Simulation summary

Within AM05, monoclinic ZrSi5N8 (space group Pm, no. 6) is found to have an effective mass of electrons of 1.11 m_0.